Computed values

With ωB97M-V//r2SCAN+rVV10, we obtain for phenol adsorbed on amorphous Al2O3 with 7.2 OH per nm² (undissociated, 0.90 molecules/nm²) (remark: not checked against measurements; one small patch, and a learned potential made the glass; the surface is metastable, as it has a lower form) an adsorption energy (negative if bound) of -1.20 eV. With ωB97M-V//r2SCAN+rVV10, we obtain for BuSH adsorbed on amorphous SiO2 with 4.1 OH per nm² (undissociated, 0.69 molecules/nm²) (remark: the same calculation in r2SCAN+rVV10 missed its lab check; one small patch, and a learned potential made the glass; the surface is metastable, as it has a lower form) an adsorption energy (negative if bound) of -0.94 eV. Calculations on the CH2CH2CH2CH2CH2 ring adsorbed on Co/Si-terminated CoSi(100) with r2SCAN+rVV10//rev-vdW-DF2 (remark: the same calculation in rev-vdW-DF2 missed its lab check; the slab's lower magnetic state isn't used) yield an adsorption energy (negative if bound) of -0.71 eV and a formation energy (against CH4(g) and H2(g)) of 3.22 eV. With RPA@PBEsol//r2SCAN+rVV10, we obtain for SiCl4 adsorbed on amorphous HfO2 with 6.7 F per nm² (coverage 0.84 per nm², intact) (remark: not checked against measurements; one small patch, and a learned potential made the glass; the surface is metastable, as it has a lower form; at best metastable, as a reacted form is lower in r2SCAN+rVV10) an adsorption energy (negative if bound) of -0.58 eV. Calculations on Ru(acac)2(CO)2 adsorbed on Ru(0001) precovered with 3.8 NH per nm² (1.59 nm² cell, acac: acetylacetonate) with r2SCAN+rVV10//rev-vdW-DF2 (remark: the same calculation in rev-vdW-DF2 missed its lab check on clean surfaces) yield an adsorption energy (negative if bound) of -2.91 eV and a change in adsorption energy from the clean surface (positive if weaker) of 0.79 eV. With rev-vdW-DF2, we obtain for CH4 adsorbate on Ni-terminated δ-Ni2Si(100) (lattice axes b < a < c) (remark: this method missed its lab check) an adsorption energy (negative if bound) of -0.25 eV. With r2SCAN+rVV10//rev-vdW-DF2, we obtain for adsorbed SiH3Cl on Si/Ti-terminated Ti5Si3(0001) (remark: the same calculation in rev-vdW-DF2 missed its lab check; run without spin, with rev-vdW-DF2's change with spin added; the program warned about an electronic state) an adsorption energy (negative if bound) of -2.79 eV and a formation energy (against SiH4(g), HCl(g) and H2(g)) of -3.58 eV. Calculations on F2 adsorbed on the clean anatase TiO2(101) surface (undissociated, 0.86 molecules/nm²) with HSE06-D3//r2SCAN+rVV10 (remark: not checked against measurements; at best metastable, as a reacted form is lower in r2SCAN+rVV10) yield an adsorption energy (negative if bound) of -0.04 eV. With r2SCAN+rVV10//rev-vdW-DF2, we obtain for SiH4 on Si-terminated C54 TiSi2(111) with 8.8 preadsorbed Br atoms per nm² (in-plane cell area 1.36 nm²) (remark: the same calculation in rev-vdW-DF2 missed its lab check on clean surfaces; the surface itself rearranges; the layer rearranges into a lower form than its reference; the layer has a lower arrangement that the search missed; the search may have missed a lower arrangement of the layer; may include a further rebuilding of the surface; the layer is metastable) an adsorption energy (negative if bound) of -0.23 eV. With rev-vdW-DF2, we obtain for SiBr3I adsorbate on TaSi2(10-12), Si-terminated (remark: this method missed its lab check) an adsorption energy (negative if bound) of -0.58 eV and a formation energy (against HBr(g), SiH4(g), HI(g) and H2(g)) of -3.48 eV. Calculations on Zr(NMe2)4 adsorbed on Ge(100)-(2×1), with one H on each dimer atom (coverage 0.78 per nm², intact) with rev-vdW-DF2//r2SCAN+rVV10 (remark: not checked against measurements) yield an adsorption energy (negative if bound) of -0.60 eV. With r2SCAN+rVV10, we obtain for MoF6 adsorbed on the clean Co(0001) surface (undissociated, 1.19 molecules/nm²) (remark: this method missed its lab check; at best metastable, as a reacted form is lower in r2SCAN+rVV10) an adsorption energy (negative if bound) of -1.83 eV.